Computed values

LaY2In3 [P4/mmm], substitutional aluminum on the indium site (AlIn) (14-fold site), 1 out of 12 / vdW-DF-C09 / density of states within about 0.4 eV of the Fermi level 0.640 states/eV per atom
PtNiCu2 [P4mm] / WC / density of states within about 0.4 eV of the Fermi level 1.097 states/eV per atom
cubic perovskite BaMoO3, substitutional potassium on the barium site (KBa), x_K = 25% / HSE06 hybrid DFT / density of states within about 0.4 eV of the Fermi level 0.295 states/eV per atom
ScNi9Ge2 [P4/mmm] / r2SCAN+rVV10 / density of states within about 0.4 eV of the Fermi level 0.744 states/eV per atom
Ti4VAl [Amm2] / r2SCAN meta-GGA / density of states within about 0.4 eV of the Fermi level 1.184 states/eV per atom / shear modulus (Hill average) 42.83 GPa / Young's modulus (Hill average) 115.4 GPa / Poisson's ratio (Hill average) 0.347 / longitudinal speed of sound in a polycrystal 6.293 km/s / transverse speed of sound in a polycrystal 3.048 km/s
ZrPdAl5 [P4/mmm], substitutional zinc on the aluminum site (ZnAl) (11-fold site), 1 out of 20 / vdW-DF-cx / density of states within about 0.4 eV of the Fermi level 0.371 states/eV per atom
Mn2Co3Si [Cmmm] / vdW-DF2 / density of states within about 0.4 eV of the Fermi level 0.545 states/eV per atom / spin polarisation near the Fermi level 73.20 % / largest spin moment on one atom 3.063 μB
NbAu2 [P6/mmm], substitutional zirconium on the gold site (ZrAu), x_Zr = 8.33% / r2SCAN meta-GGA / density of states within about 0.4 eV of the Fermi level 0.598 states/eV per atom
LaIn2Sn [P4/mmm], substitutional strontium on the lanthanum site (SrLa), 1 out of 8 / HSEsol / density of states within about 0.4 eV of the Fermi level 0.413 states/eV per atom
Ti2TaGe [P4/mmm], substitutional indium on the germanium site (InGe), 1 out of 8 / DFT (PBEsol) / density of states within about 0.4 eV of the Fermi level 0.850 states/eV per atom
CaIn6Ga [P4/mmm], neutral boron at an interstitial site (B_i), 32-atom simulation cell / HSE06 hybrid DFT / density of states within about 0.4 eV of the Fermi level 0.386 states/eV per atom
Ti6ZnTe2 [P-62m] / TPSS / density of states within about 0.4 eV of the Fermi level 0.877 states/eV per atom
Pt8In2P [Cmmm], substitutional lead on the indium site (PbIn), 1 out of 6 / r2SCAN meta-GGA / density of states within about 0.4 eV of the Fermi level 0.396 states/eV per atom
NiCu2Sn4 [R-3m] / HSE06 hybrid DFT / density of states within about 0.4 eV of the Fermi level 0.320 states/eV per atom
Sr3Pt7Au2 [C2/m] / vdW-DF3-opt1 / density of states within about 0.4 eV of the Fermi level 0.523 states/eV per atom
HfMn4Al [F-43m], substitutional iron on the manganese site (FeMn), 1 out of 16 / r2SCAN meta-GGA (remark: doubtful) / density of states within about 0.4 eV of the Fermi level 0.832 states/eV per atom / spin polarisation near the Fermi level -11.19 % / largest spin moment on one atom 2.825 μB